Calculated properties

Formula & Space group & System & Functional & Remark & E_vac − E_F [eV] \\
\hline
(010) Zr2TiN surface & Immm, No. 71 & slab thickness = 6.1 Å & PBEsol & - & 3.33 \\
(10-10) ThPtIn surface & P-62m, No. 189 & slab thickness = 19.5 Å & r²SCAN & - & 3.18 \\
(100) CaCu2As2 surface & P4/nmm, No. 129 & slab thickness = 8.2 Å & r²SCAN & - & 4.31 \\
(11-20) Mo3MnAl2C2 surface & P3m1, No. 156 & slab thickness = 4.4 Å & r²SCAN & doubtful & 3.97 \\
(100) YRh2Ga2 surface & P4/nmm, No. 129 & slab thickness = 6.3 Å & r²SCAN & - & 4.25 \\
(100) Pd4Si surface & P4/nbm, No. 125 & slab thickness = 11.0 Å & HISS & - & 4.33 \\
Fe8Si & I4/mmm & (101) surface, 9.3 Å film & r²SCAN & doubtful: this method may have relaxed the cell to another structure than the given one & 4.04 \\
(100) MoSi2-type Au2Al surface & I4/mmm, No. 139 & slab thickness = 10.0 Å & MVS & - & 4.48 \\
(111) Ti3Te surface & Pm-3m, No. 221 & slab thickness = 14.1 Å & r²SCAN & - & 3.80 \\
ZrCoGe & P4/nmm & (001) surface, 12.8 Å film & r²SCAN & - & 2.99 \\
TiPd & P4/mmm & (110) surface, 15.8 Å film & HSE06 & - & 4.00 \\
(010) Au3InAl surface & P21/m, No. 11 & slab thickness = 8.5 Å & HSE06 & - & 4.44 \\
(0001) Ta3Mo4 surface & R-3m, No. 166 & slab thickness = 13.0 Å & HSE06 & - & 3.91 \\
(110) CaRhN surface & P4/mmm, No. 123 & slab thickness = 7.5 Å & HSE06 & doubtful & 3.63 \\
(110) RhNiZn2 surface & Fm-3m, No. 225 & slab thickness = 4.1 Å & HSE06 & doubtful & 4.50 \\
(0001) Ba4Au3 surface & R-3m, No. 166 & slab thickness = 9.1 Å & HSE06 & - & 2.20 \\